{"formula": "4H-SiC", "case": "fluorine interstitial next to the oxygen interstitial, 4H polytype, charge 0, spin 1/2, about Cs symmetry, nucleus: Si with 4 C at 1.88 to 1.91 Å, 4.6 Å from the atom with the most spin", "xc": "PBEsol on HSE06 geometries", "remark": "this charge is never the stable one", "Voronoi spin population of the atom [electrons]": 0.027}
{"formula": "diamond cubic Si", "sg": "Fd-3m", "case": "interstitial Re, charge -1, spin 1, about Td symmetry, nucleus: Si with 4 Si at 2.31 to 2.35 Å, 4.76 Å from the atom with the most spin, mean of 4 alike", "xc": "r²SCAN on HSE06 geometries", "remark": "sensitive to the k-mesh", "Voronoi spin population of the atom [electrons]": 0.011}